Compound & Case & Theory & Remark & Result \\
\hline
HNEt2 adsorbed on Si0.5Ge0.5(100)-(2×1), with one H on each dimer atom & coverage 0.82 per nm², intact & rev-vdW-DF2//r2SCAN+rVV10 & not checked against measurements; one random arrangement of the alloy & adsorption energy, defined as E(adsorbate/surface) − E(surface) − E(free adsorbate) -0.37 eV \\
twin boundary on the (21$\bar{3}$1) plane of hcp Ru & - & r2SCAN + Landauer transport & this method missed its lab check & ASR (area-specific resistance) 0.768 fΩ m²; mean reflection coefficient for electrons 53.8 %; conductance per area from the Landauer formula 0.7003 ×10¹⁵ S/m² \\
Chevrel-phase NaMo$_{6}$Se$_{8}$ & r2SCAN-optimized geometry & LAK & - & ballistic-limit conductance per cross-sectional area, current crossing the (0001) plane 0.130 ×10¹⁵ S/m²; ballistic-limit conductance per cross-sectional area, current crossing the (10$\bar{1}$0) plane 0.169 ×10¹⁵ S/m²; ballistic-limit conductance per cross-sectional area, current crossing the (11$\bar{2}$0) plane 0.164 ×10¹⁵ S/m²; ballistic-limit conductance per cross-sectional area, current crossing the (10$\bar{1}$1) plane 0.146 ×10¹⁵ S/m² \\
an adatom of N on free-standing monolayer 2H-MoSe2 & - & r2SCAN+rVV10 & the same atoms are lower as another defect; not checked against measurements & binding energy of the free neutral atom to the sheet (positive if bound) 0.46 eV \\
reaction TiI4* + Al* → TiI3* + AlI* on Al-terminated γ-TiAl(110) & - & harmonic transition-state theory on rev-vdW-DF2 & this method missed its lab check on barriers; DFT didn't follow the whole path & log₁₀(k_−1/s⁻¹), reverse step, per site with θ = 1 for each reacting adsorbate, T = 300 °C -7.6 \\
dissociative electron attachment to gas-phase AsBr yielding Br⁻ and As & - & CCSD(T)//ωB97X-D3(BJ) & not checked against measurements & thermochemical reaction threshold ΔE(0 K) -0.81 eV \\
SiH$_{2}$Br(ads) → SiHBr(ads) + H(ads) on Si-terminated tetragonal MoSi$_{2}$(112) & - & harmonic transition-state theory on optB88-vdW//rev-vdW-DF2 & the same calculation in rev-vdW-DF2 missed its lab check on barriers & log10(k$_{f}$/s⁻¹) at 200 °C 4.9; log10(k$_{f}$/s⁻¹) at 300 °C 6.2; log10(k$_{f}$/s⁻¹) at 400 °C 7.2; log₁₀(k_−1/s⁻¹), reverse step, per site with θ = 1 for each reacting adsorbate, T = 300 °C 4.2 \\
the gas-phase dissociative ionization e⁻ + AlHPh → AlPh⁺ + H + 2 e⁻ & - & r2SCAN-D4//ωB97X-D3(BJ) & not checked against measurements & thermochemical reaction threshold ΔE(0 K) 9.53 eV \\